Formula	Space group	System	Theory	Remark	Defect formation energy [eV]
Sr<sub>2</sub>Pd<sub>3</sub>AlSi<sub>4</sub>	P-4m2	neutral Si antisite on the Pd site (5-fold site), relative to the pure elements, supercell of 30 atoms	TM	doubtful: it includes the strain energy of another functional's geometry	0.55
Mn<sub>2</sub>N	P-31m	neutral Mn vacancy, Mn-rich limit, 27-atom supercell	DFT-PBEsol	-	1.04
UAsSb	P4/nmm	neutral Sb vacancy, relative to the pure elements, supercell of 24 atoms	DFT-PBEsol	-	1.19
BaSrCoWO<sub>6</sub>	F-43m	neutral Ba vacancy, relative to the pure elements, supercell of 40 atoms	DFT (LDA)	not the ground state; doubtful: it includes the strain energy of another functional's geometry	7.29
Ga<sub>2</sub>AlPAs<sub>2</sub>	C2	neutral Ga self-interstitial, relative to the pure elements, supercell of 48 atoms	rSCAN	doubtful: it includes the strain energy of another functional's geometry	3.51
Y<sub>2</sub>TiPd<sub>9</sub>	P4/mmm	neutral Pd antisite on the Y site, relative to the pure elements, supercell of 24 atoms	DFT-HSE06	doubtful: it includes the strain energy of another functional's geometry	3.89
Cd5ZnS3Se3	Cm	neutral Cd vacancy (site 2 of 5), 24-atom cell, from the pure elements	r²SCAN+rVV10	doubtful: it includes the strain energy of another functional's geometry	3.94
CsGdCdSe<sub>3</sub>	Cmcm	neutral Cd vacancy, relative to the pure elements, supercell of 36 atoms	SevenNet-0 (machine-learned potential)	-	1.78
CuTl2PbN6O12	Fmmm	neutral antisite copper on the thallium sublattice (Cu_Tl), 44-atom cell, from the pure elements	DFT-HSE06	doubtful: it includes the strain energy of another functional's geometry	2.13
HfTaSe<sub>4</sub>	P-3m1	neutral Ta antisite on the Hf site, relative to the pure elements, supercell of 36 atoms	PET-OMAD-S (machine-learned potential)	doubtful: it includes the strain energy of another functional's geometry	1.65
Zr<sub>5</sub>S<sub>2</sub>	P-1	neutral Zr vacancy (3-fold site), S-rich limit, 28-atom supercell	PET-MAD-S 1.6 (machine-learned potential)	-	0.91
ordered In<sub>0.625</sub>Ga<sub>0.375</sub>As	P3m1	neutral As antisite on the Ga site, relative to the pure elements, supercell of 32 atoms	SevenNet-l3i5+D3(BJ) (machine-learned potential)	-	1.31
Sc<sub>2</sub>V<sub>2</sub>Ge<sub>2</sub>N	I4/mmm	neutral Sc vacancy, relative to the pure elements, supercell of 35 atoms	DFT-HSE06	doubtful: it includes the strain energy of another functional's geometry	3.09
HfZrC	P3m1	neutral C vacancy, relative to the pure elements, supercell of 27 atoms	MACE-MPA-0 (machine-learned potential)	-	2.41
Zr2TiPdNi3As4	P1	neutral H interstitial, 33-atom cell, from the pure elements	rev-vdW-DF2	doubtful: it includes the strain energy of another functional's geometry	0.59
Sn3Si2	Cm	neutral Sn vacancy (site 5 of 6), 30-atom cell, Si-rich	MS1	doubtful: it includes the strain energy of another functional's geometry	1.41
Pd<sub>6</sub>BiO<sub>8</sub>	Fm-3m	neutral O vacancy, relative to the pure elements, supercell of 30 atoms	MACE-MPA-0 (machine-learned potential)	-	3.06
Nb<sub>5</sub>S<sub>2</sub>	P-1	neutral S self-interstitial, S-rich limit, 28-atom supercell	MACE-MPA-0 (machine-learned potential)	-	-0.33
ordered LiIn<sub>0.5</sub>Ga<sub>0.5</sub>Te<sub>2</sub>	I-4	neutral Li antisite on the In site, relative to the pure elements, supercell of 40 atoms	DFT-HSE06	doubtful: it includes the strain energy of another functional's geometry	1.92
Nb8As3P5	Cmm2	neutral As-on-P antisite (site 2 of 3), 32-atom cell, from the pure elements	DFT-PBEsol	-	0.73
NbMo<sub>3</sub>As<sub>6</sub>	Cm	neutral Mo vacancy (next to 6 As, 3 Mo and 2 Nb), relative to the pure elements, supercell of 30 atoms	TM	doubtful: it includes the strain energy of another functional's geometry	2.72
CoAgCu	C2/m	neutral Cu antisite on the Co site, relative to the pure elements, supercell of 36 atoms	DFT-HSE06	doubtful: it includes the strain energy of another functional's geometry	-0.83
Ag<sub>8</sub>Cu	P-3m1	neutral Cu self-interstitial, Ag-rich limit, 36-atom supercell	optPBE-vdW	doubtful: it includes the strain energy of another functional's geometry	1.53
SrTa<sub>2</sub>O<sub>6</sub>	P4/mmm	neutral Ta vacancy, relative to the pure elements, supercell of 36 atoms	MACE-MPA-0 (machine-learned potential)	-	14.97
CsRbTe	P4/nmm	neutral Rb vacancy, relative to the pure elements, supercell of 24 atoms	DFT-r2SCAN	-	2.93
ordered In<sub>0.25</sub>Al<sub>0.75</sub>As<sub>0.25</sub>Sb<sub>0.75</sub>	Amm2	neutral Al vacancy (next to 1 As and 3 Sb), relative to the pure elements, supercell of 32 atoms	DFT-r2SCAN	-	3.26
BaMo<sub>6</sub>Te<sub>8</sub>	R-3	neutral Mo vacancy, relative to the pure elements, supercell of 30 atoms	DFT-PBEsol	-	2.02
Pb<sub>3</sub>Cd<sub>3</sub>S<sub>5</sub>Se	P1	neutral S vacancy (site 4 of 5), relative to the pure elements, supercell of 24 atoms	DFT (LDA)	doubtful: it includes the strain energy of another functional's geometry	2.63
Ga2AlN3	Pm	neutral N vacancy (site 3 of 6), 24-atom cell, from the pure elements	DFT-r2SCAN	-	4.26
Ti<sub>7</sub>Co<sub>6</sub>	R-3m	neutral O at an interstitial site, Co-rich limit, 52-atom supercell	DFT-HSE06	doubtful: it includes the strain energy of another functional's geometry	-2.96
TaWSe<sub>4</sub>	Pmma	neutral W vacancy, relative to the pure elements, supercell of 24 atoms	DFT-r2SCAN	doubtful: it includes the strain energy of another functional's geometry	3.39
NiIn<sub>2</sub>Te<sub>4</sub>	I-4	neutral Ni antisite on the In site (site 1 of 2), relative to the pure elements, supercell of 35 atoms	AM05	doubtful: it includes the strain energy of another functional's geometry	0.87